First-principles data

Q: What does RPBE give for iridium–silicon divacancy in orthorhombic iridium monosilicide (IrSi) (space group Pnma) (remark: the same calculation in r2SCAN missed its lab check on diffusion in compounds; the perfect crystal would probably distort at 0 K; a lower path may exist; the crystal distorts easily, so it may depend on the cell; may not be converged with the cell's size)?
A: The total activation enthalpy of diffusion along [100], ΔHf + ΔHm, at stoichiometry and 300 °C is 4.65 eV, the activation energy Q for diffusion ∥ b, defect formation energy plus migration barrier, stoichiometric compound at 300 °C is 4.24 eV and the Ea of diffusion along [001], formation energy included, stoichiometric material at 300 °C is 4.65 eV.